First-principles data

Calculations on Al-terminated C2/m CuAl(001) with 8.2 O atoms per nm², deposited at random and annealed (mean of 2 samples, cut with its top layer 0.22 Å above the next (Al) layer, termination variant 1, 146 Å² surface cell, cell with β = 125°) with r2SCAN (remark: the bare face reconstructs in this cell) yield a mean Al–O bond distance across the interface between added atoms and substrate of 1.81 angstrom. Calculations on L12 Al3Lu(111) with 8.3 O atoms per nm², deposited at random and annealed (mean of 2 samples, 120 Å² surface cell) with r2SCAN yield a mean Al–O bond distance across the interface between added atoms and substrate of 1.79 angstrom and a mean Lu–O bond distance across the interface between added atoms and substrate of 2.17 angstrom.